Computed values

LAK gives H interstitial in a Pt(111)/monoclinic HfO<sub>2</sub>(010)/Pt(111) stack (in monoclinic HfO<sub>2</sub>, 8.8 Å from the outermost electrode plane at interface 2, 9.4×10¹³ cm⁻²) (remark: one site in one model; run without spin) a charge state at the electrode's Fermi level of 1 e, a number of Bader electrons that the electrode gains from the defect of 0.41 and a Bader charge of the H atom of 0.58 e.
PBEsol on HSE06 geometries predicts that a Ge interstitial (Ge<sub>i</sub>) in Si (elemental silicon) (charge +1, spin 1/2, about C3v symmetry, nucleus: Si with 4 Si at 2.35 to 2.41 Å, 2.97 Å from the atom with the most spin, mean of 3 alike) (remark: this charge is never the stable one; probably depends on the cell's size; the isotropic part lacks core polarization) has an isotropic ²⁹Si hyperfine coupling a of -9.48 MHz and an axial ²⁹Si hyperfine coupling b (A∥ = a + 2b) of -0.88 MHz.
r2SCAN+rVV10 predicts that the reaction Al-O-H* + HfCl4 → Al-O-HfCl3* + HCl (next cycle's ligand exchange; following O-H* + AlMe3 → O-AlMe2* + CH4 and then O-AlMe2* + H2O → O-AlMe(OH)* + CH4 and then O-AlMe(OH)* + H2O → O-Al(OH)2* + CH4; the grafted Al is bonded to one O and one OH of the surface) on α-cristobalite SiO2(101) with 4.9 single silanols per nm² (1.63 nm² cell) has a zero-point correction to the activation barrier (from the adsorbed state) of -0.10 eV, a zero-point correction to the transition-state energy (relative to the separated reactants) of -0.08 eV, a zero-point correction to the adsorption energy before reaction of 0.02 eV and a zero-point correction to the reaction energy (from the separated reactants to the separated products) of -0.11 eV.
r2SCAN+rVV10 predicts that a free-standing (100) slab of tetragonal (P42/nmc) ZrO<sub>2</sub> with 8 cation layers (Miller indices referred to a 3.6 × 3.6 × 5.2 Å cell, 5 H<sub>2</sub>O adsorbed per 37 Å² surface cell on each side) (remark: this method missed its lab check) has a surface energy (mean of both faces, relative to the crystal and free H2O at 0 K) of -0.79 J/m2.